First-principles data

Zn3Ag5Al4 (Cm)
functional: PBEsol+D3(BJ)
remark: doubtful: it includes the strain energy of another functional's geometry
energy of mixing from Ag2Al and Zn2Al in the Cmcm structure: -37.41 meV/atom